Task: estimate the PBEsol result for a (001)-oriented tetragonal Ga1 Li1 O2 surface (I4_1/amd, no. 141) (d_slab = 4.3 Å).
Answer: E_vac − E_CBM 4.87 eV

Q: What does PBE give for orthorhombic Si2 Ti1 Zr1 (Pmn2_1, no. 31)?
A: The electronic density of states near the Fermi level (within about 0.2 eV) is 0.292 states/eV per atom.

Task: estimate the r²SCAN+rVV10 result for the (110) surface of NbP (I41md) (8.2 Å film).
Answer: IP 4.01 eV

Task: estimate the PBEsol result for trigonal As5 Ga6 P1 (P3m1, no. 156) (remark: doubtful).
Answer: static relative permittivity 16.0